DFT results

* C15 Cr2Nb (Fd-3m): revPBE calculated energy band gap 0.0 eV
* ErLiSe2 (R-3m): PBE+U largest single-site spin moment (m_max) 2.992 μ_B